1. Fe3InN (No. 221): r2SCAN bulk modulus B 153 GPa
2. Cu8MnTa10F60 (P-1): r²SCAN+U bulk modulus B 5 GPa
3. MnFe2IrB2 (I41md): r2SCAN bulk modulus B 194 GPa
4. Ag3BiFe4O12 (No. 204): r2SCAN bulk modulus B 194 GPa
5. Nb4Fe7Sn (P-3m1): PBEsol bulk modulus B 216 GPa
6. CaCrSb (No. 62): r²SCAN+rVV10 bulk modulus B 57 GPa
7. CuO (Pm-3m): r²SCAN+U bulk modulus B 184 GPa
8. Fe2O(AsO4) (No. 15): r²SCAN+U bulk modulus B 125 GPa